Relaxed structures from a DFT study of C2H5 adsorbed on Ir(111) precovered with 7.8 Cl per nm²

They can include metastable forms and reference structures, such as a clean host or a free molecule. Learned potentials proposed many of the starting structures, and made any amorphous part.

A slab (C2Cl8H5Ir96), relaxed in rev-vdW-DF2 with the first 64 atoms held:
111
Lattice="10.9144 0 0 -5.4572 9.4522 0 0 0 27.5" pbc="T T F"
Ir 1.364 0.788 6
Ir 4.093 0.788 6
Ir 6.822 0.788 6
Ir 9.55 0.788 6
Ir 0 3.151 6
Ir 2.729 3.151 6
Ir 5.457 3.151 6
Ir 8.186 3.151 6
Ir -1.364 5.514 6
Ir 1.364 5.514 6
Ir 4.093 5.514 6
Ir 6.822 5.514 6
Ir -2.729 7.877 6
Ir 0 7.877 6
Ir 2.729 7.877 6
Ir 5.457 7.877 6
Ir 0 0 8.228
Ir 2.729 0 8.228
Ir 5.457 0 8.228
Ir 8.186 0 8.228
Ir -1.364 2.363 8.228
Ir 1.364 2.363 8.228
Ir 4.093 2.363 8.228
Ir 6.822 2.363 8.228
Ir -2.729 4.726 8.228
Ir 0 4.726 8.228
Ir 2.729 4.726 8.228
Ir 5.457 4.726 8.228
Ir -4.093 7.089 8.228
Ir -1.364 7.089 8.228
Ir 1.364 7.089 8.228
Ir 4.093 7.089 8.228
Ir 0 1.575 10.456
Ir 2.729 1.575 10.456
Ir 5.457 1.575 10.456
Ir 8.186 1.575 10.456
Ir -1.364 3.938 10.456
Ir 1.364 3.938 10.456
Ir 4.093 3.938 10.456
Ir 6.822 3.938 10.456
Ir -2.729 6.301 10.456
Ir 0 6.301 10.456
Ir 2.729 6.301 10.456
Ir 5.457 6.301 10.456
Ir -4.093 8.665 10.456
Ir -1.364 8.665 10.456
Ir 1.364 8.665 10.456
Ir 4.093 8.665 10.456
Ir 1.364 0.788 12.684
Ir 4.093 0.788 12.684
Ir 6.822 0.788 12.684
Ir 9.55 0.788 12.684
Ir 0 3.151 12.684
Ir 2.729 3.151 12.684
Ir 5.457 3.151 12.684
Ir 8.186 3.151 12.684
Ir -1.364 5.514 12.684
Ir 1.364 5.514 12.684
Ir 4.093 5.514 12.684
Ir 6.822 5.514 12.684
Ir -2.729 7.877 12.684
Ir 0 7.877 12.684
Ir 2.729 7.877 12.684
Ir 5.457 7.877 12.684
Ir 1.371 2.35 14.943
Ir 9.554 2.347 14.873
Ir 4.099 2.377 14.9
Ir 0.009 4.716 14.914
Ir 2.719 4.722 14.892
Ir 5.475 4.716 14.886
Ir 8.191 4.71 14.912
Ir -1.356 7.09 14.865
Ir 1.371 7.079 14.949
Ir 4.094 7.099 14.896
Ir 6.826 7.072 14.949
Ir -2.731 9.45 14.898
Ir 0.023 9.446 14.91
Ir 2.735 9.431 14.948
Ir 6.82 2.337 14.951
Ir 5.465 9.433 14.953
Ir -1.355 3.889 17.035
Ir 4.1 3.935 17.029
Ir -1.355 8.65 17.019
Ir 0.017 1.558 17.079
Ir 2.745 1.58 17.078
Ir 5.451 1.575 17.102
Ir 8.184 1.552 17.087
Ir 6.838 3.923 17.142
Ir -2.711 6.296 17.076
Ir 0.007 6.314 17.08
Ir 2.701 6.313 17.07
Ir 5.495 6.295 17.064
Ir -4.051 8.65 17.127
Ir 1.369 3.93 17.151
Ir 4.099 8.641 17.166
Ir 1.335 8.666 17.233
Cl 4.102 5.495 18.933
Cl 9.577 2.247 19.007
Cl 4.048 1.621 19.111
Cl -1.332 5.989 19.08
Cl -3.565 8.558 19.394
C 0.969 8.585 19.362
Cl 1.384 3.91 19.473
Cl 6.839 3.948 19.466
H -0.114 8.399 19.451
Cl 4.227 8.534 19.463
H 1.489 7.66 19.66
H 6.383 1.249 19.965
C 6.811 0.287 20.266
H 7.894 0.412 20.352
H 6.427 0.06 21.278

A slab (C2Cl8H5Ir96), relaxed in rev-vdW-DF2 with the first 64 atoms held:
111
Lattice="10.9144 0 0 -5.4572 9.4522 0 0 0 27.5" pbc="T T F"
Ir 1.364 0.788 6
Ir 4.093 0.788 6
Ir 6.822 0.788 6
Ir 9.55 0.788 6
Ir 0 3.151 6
Ir 2.729 3.151 6
Ir 5.457 3.151 6
Ir 8.186 3.151 6
Ir -1.364 5.514 6
Ir 1.364 5.514 6
Ir 4.093 5.514 6
Ir 6.822 5.514 6
Ir -2.729 7.877 6
Ir 0 7.877 6
Ir 2.729 7.877 6
Ir 5.457 7.877 6
Ir 0 0 8.228
Ir 2.729 0 8.228
Ir 5.457 0 8.228
Ir 8.186 0 8.228
Ir -1.364 2.363 8.228
Ir 1.364 2.363 8.228
Ir 4.093 2.363 8.228
Ir 6.822 2.363 8.228
Ir -2.729 4.726 8.228
Ir 0 4.726 8.228
Ir 2.729 4.726 8.228
Ir 5.457 4.726 8.228
Ir -4.093 7.089 8.228
Ir -1.364 7.089 8.228
Ir 1.364 7.089 8.228
Ir 4.093 7.089 8.228
Ir 0 1.575 10.456
Ir 2.729 1.575 10.456
Ir 5.457 1.575 10.456
Ir 8.186 1.575 10.456
Ir -1.364 3.938 10.456
Ir 1.364 3.938 10.456
Ir 4.093 3.938 10.456
Ir 6.822 3.938 10.456
Ir -2.729 6.301 10.456
Ir 0 6.301 10.456
Ir 2.729 6.301 10.456
Ir 5.457 6.301 10.456
Ir -4.093 8.665 10.456
Ir -1.364 8.665 10.456
Ir 1.364 8.665 10.456
Ir 4.093 8.665 10.456
Ir 1.364 0.788 12.684
Ir 4.093 0.788 12.684
Ir 6.822 0.788 12.684
Ir 9.55 0.788 12.684
Ir 0 3.151 12.684
Ir 2.729 3.151 12.684
Ir 5.457 3.151 12.684
Ir 8.186 3.151 12.684
Ir -1.364 5.514 12.684
Ir 1.364 5.514 12.684
Ir 4.093 5.514 12.684
Ir 6.822 5.514 12.684
Ir -2.729 7.877 12.684
Ir 0 7.877 12.684
Ir 2.729 7.877 12.684
Ir 5.457 7.877 12.684
Ir 2.731 0.006 14.89
Ir -1.363 2.358 14.887
Ir 1.37 2.353 14.941
Ir 4.103 2.375 14.899
Ir 0.011 4.717 14.905
Ir 2.724 4.722 14.893
Ir 5.469 4.711 14.885
Ir 8.191 4.711 14.901
Ir -1.352 7.095 14.872
Ir 4.091 7.1 14.89
Ir 6.823 7.066 14.932
Ir -5.449 9.439 14.941
Ir 6.823 2.33 14.952
Ir 1.37 7.08 14.951
Ir 0.008 9.435 14.952
Ir 2.732 9.43 14.955
Ir -1.351 3.897 17.039
Ir 4.106 3.933 17.024
Ir -2.735 6.275 17.045
Ir 0.015 1.561 17.08
Ir 2.748 1.594 17.078
Ir 5.459 1.565 17.109
Ir 8.189 1.552 17.097
Ir 1.377 3.926 17.149
Ir 6.837 3.915 17.146
Ir 0.02 6.311 17.07
Ir 2.708 6.315 17.07
Ir 5.495 6.293 17.058
Ir -4.075 8.665 17.088
Ir -1.374 8.655 17.078
Ir 1.346 8.649 17.245
Ir 4.118 8.635 17.153
Cl 4.104 5.513 18.936
Cl 9.576 2.135 19.037
Cl -1.302 5.686 19.005
Cl 4.107 1.842 19.116
Cl -2.855 8.497 19.151
C 1.118 8.45 19.381
Cl 1.398 3.89 19.475
Cl 6.846 3.934 19.474
H 0.066 8.162 19.521
Cl 4.495 8.527 19.45
H 1.741 7.575 19.623
H 6.372 1.083 20.042
C 6.917 0.164 20.285
H 7.988 0.386 20.29
H 1.182 9.333 21.318

A slab (C2Cl8H5Ir96), relaxed in rev-vdW-DF2 with the first 64 atoms held:
111
Lattice="10.9144 0 0 -5.4572 9.4522 0 0 0 27.5" pbc="T T F"
Ir 1.364 0.788 6
Ir 4.093 0.788 6
Ir 6.822 0.788 6
Ir 9.55 0.788 6
Ir 0 3.151 6
Ir 2.729 3.151 6
Ir 5.457 3.151 6
Ir 8.186 3.151 6
Ir -1.364 5.514 6
Ir 1.364 5.514 6
Ir 4.093 5.514 6
Ir 6.822 5.514 6
Ir -2.729 7.877 6
Ir 0 7.877 6
Ir 2.729 7.877 6
Ir 5.457 7.877 6
Ir 0 0 8.228
Ir 2.729 0 8.228
Ir 5.457 0 8.228
Ir 8.186 0 8.228
Ir -1.364 2.363 8.228
Ir 1.364 2.363 8.228
Ir 4.093 2.363 8.228
Ir 6.822 2.363 8.228
Ir -2.729 4.726 8.228
Ir 0 4.726 8.228
Ir 2.729 4.726 8.228
Ir 5.457 4.726 8.228
Ir -4.093 7.089 8.228
Ir -1.364 7.089 8.228
Ir 1.364 7.089 8.228
Ir 4.093 7.089 8.228
Ir 0 1.575 10.456
Ir 2.729 1.575 10.456
Ir 5.457 1.575 10.456
Ir 8.186 1.575 10.456
Ir -1.364 3.938 10.456
Ir 1.364 3.938 10.456
Ir 4.093 3.938 10.456
Ir 6.822 3.938 10.456
Ir -2.729 6.301 10.456
Ir 0 6.301 10.456
Ir 2.729 6.301 10.456
Ir 5.457 6.301 10.456
Ir -4.093 8.665 10.456
Ir -1.364 8.665 10.456
Ir 1.364 8.665 10.456
Ir 4.093 8.665 10.456
Ir 1.364 0.788 12.684
Ir 4.093 0.788 12.684
Ir 6.822 0.788 12.684
Ir 9.55 0.788 12.684
Ir 0 3.151 12.684
Ir 2.729 3.151 12.684
Ir 5.457 3.151 12.684
Ir 8.186 3.151 12.684
Ir -1.364 5.514 12.684
Ir 1.364 5.514 12.684
Ir 4.093 5.514 12.684
Ir 6.822 5.514 12.684
Ir -2.729 7.877 12.684
Ir 0 7.877 12.684
Ir 2.729 7.877 12.684
Ir 5.457 7.877 12.684
Ir 0.021 0.008 14.891
Ir 4.093 2.348 14.94
Ir 6.824 2.333 14.887
Ir 1.373 2.368 14.928
Ir 9.55 2.358 14.857
Ir -0.014 4.736 14.889
Ir 2.726 4.717 14.871
Ir 5.469 4.718 14.867
Ir 8.182 4.725 14.928
Ir -4.078 7.086 14.938
Ir 1.363 7.1 14.933
Ir 4.095 7.097 14.87
Ir 2.725 9.436 14.945
Ir -1.357 7.101 14.979
Ir -2.71 9.447 14.984
Ir -0.001 9.441 14.976
Ir 0.001 1.595 17.038
Ir -1.383 3.918 17.04
Ir 4.072 3.93 17.024
Ir 2.747 6.321 17.02
Ir 5.48 6.277 17.035
Ir 8.209 1.549 17.053
Ir 5.489 1.559 17.116
Ir 6.827 3.907 17.062
Ir 1.347 3.951 17.071
Ir -2.742 6.27 17.147
Ir 0.008 6.283 17.104
Ir -4.102 8.673 17.107
Ir 4.123 8.674 17.084
Ir 2.723 1.603 17.151
Ir -1.343 8.66 17.197
Ir 1.427 8.649 17.255
Cl -1.32 2.429 19.042
Cl 4.108 5.509 18.983
Cl 6.064 2.823 19.117
Cl 0.696 5.142 19.14
Cl 5.485 8.645 19.154
Cl 2.51 1.984 19.425
Cl -2.939 5.9 19.424
C 1.721 8.327 19.371
H 2.64 7.733 19.463
Cl -1.433 8.674 19.484
H 0.868 7.677 19.598
H 8.038 0.724 20.176
C 7.216 0.021 20.353
H 6.269 0.572 20.388
H 1.916 9.038 21.358

A slab (C2Cl8H5Ir96), relaxed in rev-vdW-DF2 with the first 64 atoms held:
111
Lattice="10.9144 0 0 -5.4572 9.4522 0 0 0 27.5" pbc="T T F"
Ir 1.364 0.788 6
Ir 4.093 0.788 6
Ir 6.822 0.788 6
Ir 9.55 0.788 6
Ir 0 3.151 6
Ir 2.729 3.151 6
Ir 5.457 3.151 6
Ir 8.186 3.151 6
Ir -1.364 5.514 6
Ir 1.364 5.514 6
Ir 4.093 5.514 6
Ir 6.822 5.514 6
Ir -2.729 7.877 6
Ir 0 7.877 6
Ir 2.729 7.877 6
Ir 5.457 7.877 6
Ir 0 0 8.228
Ir 2.729 0 8.228
Ir 5.457 0 8.228
Ir 8.186 0 8.228
Ir -1.364 2.363 8.228
Ir 1.364 2.363 8.228
Ir 4.093 2.363 8.228
Ir 6.822 2.363 8.228
Ir -2.729 4.726 8.228
Ir 0 4.726 8.228
Ir 2.729 4.726 8.228
Ir 5.457 4.726 8.228
Ir -4.093 7.089 8.228
Ir -1.364 7.089 8.228
Ir 1.364 7.089 8.228
Ir 4.093 7.089 8.228
Ir 0 1.575 10.456
Ir 2.729 1.575 10.456
Ir 5.457 1.575 10.456
Ir 8.186 1.575 10.456
Ir -1.364 3.938 10.456
Ir 1.364 3.938 10.456
Ir 4.093 3.938 10.456
Ir 6.822 3.938 10.456
Ir -2.729 6.301 10.456
Ir 0 6.301 10.456
Ir 2.729 6.301 10.456
Ir 5.457 6.301 10.456
Ir -4.093 8.665 10.456
Ir -1.364 8.665 10.456
Ir 1.364 8.665 10.456
Ir 4.093 8.665 10.456
Ir 1.364 0.788 12.684
Ir 4.093 0.788 12.684
Ir 6.822 0.788 12.684
Ir 9.55 0.788 12.684
Ir 0 3.151 12.684
Ir 2.729 3.151 12.684
Ir 5.457 3.151 12.684
Ir 8.186 3.151 12.684
Ir -1.364 5.514 12.684
Ir 1.364 5.514 12.684
Ir 4.093 5.514 12.684
Ir 6.822 5.514 12.684
Ir -2.729 7.877 12.684
Ir 0 7.877 12.684
Ir 2.729 7.877 12.684
Ir 5.457 7.877 12.684
Ir 5.46 0.004 14.857
Ir 1.381 2.363 14.872
Ir 4.101 2.372 14.946
Ir 6.823 2.368 14.943
Ir 9.545 2.36 14.867
Ir 0.011 4.737 14.875
Ir 8.174 4.72 14.937
Ir -1.374 7.086 14.879
Ir 1.374 7.078 14.937
Ir -2.728 9.443 14.875
Ir 2.726 9.431 14.891
Ir 5.458 9.439 14.906
Ir 2.75 4.731 14.966
Ir 5.462 4.725 14.987
Ir 4.105 7.073 14.975
Ir 6.813 7.074 14.978
Ir 0.011 1.572 16.998
Ir -1.362 3.918 17.03
Ir -1.356 8.665 17.009
Ir 8.201 1.545 17.071
Ir 2.74 1.55 17.067
Ir 5.459 1.556 17.071
Ir 1.38 3.943 17.061
Ir -2.714 6.306 17.113
Ir -0.015 6.313 17.066
Ir -4.074 8.664 17.104
Ir 1.338 8.658 17.05
Ir 4.093 8.661 17.094
Ir 4.085 3.917 17.169
Ir 6.854 3.916 17.16
Ir 2.712 6.306 17.162
Ir 5.496 6.327 17.249
Cl 0.037 3.276 18.997
Cl 5.634 0.162 19.075
Cl 2.008 0.427 19.132
Cl 9.045 0.416 19.139
Cl -1.327 6.381 19.125
Cl 3.849 3.498 19.434
Cl 7.174 3.527 19.42
Cl 2.254 6.445 19.429
C 5.417 6.554 19.402
H 4.73 7.398 19.526
H 4.878 5.627 19.639
H -3.732 7.627 20.147
H 7.27 5.85 20.316
C 6.599 6.716 20.326
H 6.191 6.793 21.351

A slab (Cl8Ir96), relaxed in rev-vdW-DF2 with the first 64 atoms held:
104
Lattice="10.9144 0 0 -5.4572 9.4522 0 0 0 27.5" pbc="T T F"
Ir 1.364 0.788 6
Ir 4.093 0.788 6
Ir 6.822 0.788 6
Ir 9.55 0.788 6
Ir 0 3.151 6
Ir 2.729 3.151 6
Ir 5.457 3.151 6
Ir 8.186 3.151 6
Ir -1.364 5.514 6
Ir 1.364 5.514 6
Ir 4.093 5.514 6
Ir 6.822 5.514 6
Ir -2.729 7.877 6
Ir 0 7.877 6
Ir 2.729 7.877 6
Ir 5.457 7.877 6
Ir 0 0 8.228
Ir 2.729 0 8.228
Ir 5.457 0 8.228
Ir 8.186 0 8.228
Ir -1.364 2.363 8.228
Ir 1.364 2.363 8.228
Ir 4.093 2.363 8.228
Ir 6.822 2.363 8.228
Ir -2.729 4.726 8.228
Ir 0 4.726 8.228
Ir 2.729 4.726 8.228
Ir 5.457 4.726 8.228
Ir -4.093 7.089 8.228
Ir -1.364 7.089 8.228
Ir 1.364 7.089 8.228
Ir 4.093 7.089 8.228
Ir 0 1.575 10.456
Ir 2.729 1.575 10.456
Ir 5.457 1.575 10.456
Ir 8.186 1.575 10.456
Ir -1.364 3.938 10.456
Ir 1.364 3.938 10.456
Ir 4.093 3.938 10.456
Ir 6.822 3.938 10.456
Ir -2.729 6.301 10.456
Ir 0 6.301 10.456
Ir 2.729 6.301 10.456
Ir 5.457 6.301 10.456
Ir -4.093 8.665 10.456
Ir -1.364 8.665 10.456
Ir 1.364 8.665 10.456
Ir 4.093 8.665 10.456
Ir 1.364 0.788 12.684
Ir 4.093 0.788 12.684
Ir 6.822 0.788 12.684
Ir 9.55 0.788 12.684
Ir 0 3.151 12.684
Ir 2.729 3.151 12.684
Ir 5.457 3.151 12.684
Ir 8.186 3.151 12.684
Ir -1.364 5.514 12.684
Ir 1.364 5.514 12.684
Ir 4.093 5.514 12.684
Ir 6.822 5.514 12.684
Ir -2.729 7.877 12.684
Ir 0 7.877 12.684
Ir 2.729 7.877 12.684
Ir 5.457 7.877 12.684
Ir 2.738 0.002 14.874
Ir 5.458 0.005 14.877
Ir -1.365 2.367 14.873
Ir 1.372 2.364 14.911
Ir 6.83 2.371 14.944
Ir -2.726 4.722 14.943
Ir 0.017 4.741 14.891
Ir -4.086 7.083 14.934
Ir -1.362 7.085 14.858
Ir 1.374 7.089 14.948
Ir 4.088 7.085 14.939
Ir -5.45 9.441 14.881
Ir 2.722 9.442 14.88
Ir 4.096 2.365 14.963
Ir 2.742 4.723 14.973
Ir 5.456 4.704 14.954
Ir 0.011 1.563 17.007
Ir 8.205 1.581 17.044
Ir -1.361 8.654 17.009
Ir 2.736 1.541 17.093
Ir 5.463 1.554 17.099
Ir -1.335 3.937 17.075
Ir 1.362 3.946 17.098
Ir -2.734 6.31 17.093
Ir -0.012 6.327 17.065
Ir 5.472 6.308 17.081
Ir -4.077 8.641 17.103
Ir 4.112 8.627 17.076
Ir 1.347 8.668 17.084
Ir 4.094 3.919 17.176
Ir 6.853 3.939 17.161
Ir 2.739 6.318 17.16
Cl 9.469 0.702 18.996
Cl 2.043 0.361 19.146
Cl 6.045 0.368 19.14
Cl 0.066 3.764 19.131
Cl -1.395 6.789 19.089
Cl 3.901 3.581 19.442
Cl 7.147 3.946 19.448
Cl 2.656 6.609 19.45
